Calculated properties

| Crystal | Symmetry | System | Functional | Remark | Result |
|---|---|---|---|---|---|
| Si | Fd3̄m | Ta interstitial at the 30° Shockley partial dislocation, Burgers vector 1/6⟨112⟩, line along ⟨110⟩, glide plane (111), core structure: glide set, with its core atoms paired along the line, one defect per 15.4 Å of line | DFT (r2SCAN) | not checked against measurements | (+1/0) transition level above the bulk valence band maximum for the defect at the dislocation core 0.37 eV; Fermi level above the bulk VBM at which the defect in the bulk changes between charge states +2 and +1 0.13 eV; Fermi level above the bulk VBM at which the defect in the bulk changes between charge states +1 and 0 0.27 eV; Fermi level above the bulk VBM at which the defect in the bulk changes between charge states 0 and -1 0.65 eV |
| GaAs | F4̄3m | Ga-site Mg at a perfect (undissociated) screw dislocation, Burgers vector 1/2⟨110⟩, line along ⟨110⟩, core structure: glide set, reconstructed with a double period, one defect per 16.0 Å of line | DFT (r2SCAN) | not checked against measurements | (+1/-1) transition level above the bulk valence band maximum for the defect at the dislocation core 0.17 eV |
| SiC | P6₃mc | Si-site Ti at the Si-core Frank partial dislocation of vacancy character, 4H polytype, b = 1/4[0001], line direction ⟨11-20⟩, fault plane (0001), lowest-energy core found, one defect every 12.3 Å along the line | DFT (r2SCAN) | not checked against measurements | (+1/0) transition level above the bulk valence band maximum for the defect at the dislocation core 0.66 eV |
| GaN | P6₃mc | Mg substituting for Ga at an undissociated basal screw dislocation, Burgers vector 1/3⟨11-20⟩, line along ⟨11-20⟩, core structure: shuffle set, in the middle of a six-membered ring, one defect per 12.7 Å of line | DFT (r2SCAN) | not checked against measurements | (0/-1) transition level above the bulk valence band maximum for the defect at the dislocation core 0.31 eV |